Calculated properties

SrNb3O6 (R3m) by PBEsol → density of states within about 0.4 eV of the Fermi level 0.441 states/eV per atom
cadmium telluride by MACE-MPA-0+D3(BJ) (machine-learned potential) → formation energy -0.36 eV/atom; vs experimental value: formation enthalpy -24 kcal/mol (300 K)
triclinic Ca2Mg4AsN3 (P1, No. 1), La substituting for Ca (5-fold site), 1/6 substitution by optB88-vdW → net spin moment of the cell 0.926 μB, largest spin moment on one atom 0.102 μB
hexagonal NaCdP (P63mc, No. 186), Li substituting for Cd, 1/8 substitution by r2SCAN (remark: doubtful) → net spin moment of the cell 0.153 μB, largest spin moment on one atom 0.019 μB